{"formula": "OH-terminated amorphous Al2O3 (7.2 OH nm⁻²)", "case": "Sn atom (bonded to 4 Cl, and to O of the surface) of intact adsorbed SnCl4, adsorbed at a surface density of 0.90 × 10¹⁴ per cm²", "xc": "r2SCAN+rVV10", "remark": "one small patch, and a learned potential made the glass; the surface is metastable, as it has a lower form", "shortest Sn–Cl bond [Å]": 2.34, "distance from Sn to its farthest bonded Cl neighbor [Å]": 2.39, "interatomic distance of the Sn-O bond (adsorbate to substrate) [Å]": 2.20, "height above the topmost non-hydrogen atom of the adsorbate-free surface [Å]": 0.1}